Simulation summary

According to PBEsol, a substitutional Cl impurity at the S site in gamma-silver sulfoiodide (1 out of 7) has a calculated widest gap near the Fermi level of 0.514 eV and a calculated gap between filled and empty levels of 0.000 eV. As measured, undoped Ag3SI (β, Pm-3m) has an optical gap of 1.11 eV (298 K, annealed, photoacoustic spectroscopy).

According to HSEsol, monoclinic Ni5Pd3B4 in Cm (remark: doubtful: it includes the strain energy of another functional's geometry) has an energy of mixing from Pd2B and Ni2B in the Pnnm structure of 82.82 meV/atom.